Computed values

Task: estimate the DFT-PBEsol result for CoMnV2O7 (C2, monoclinic) (ε = +3% along [010], all other strain components zero).
Answer: theoretical band gap 0.00 eV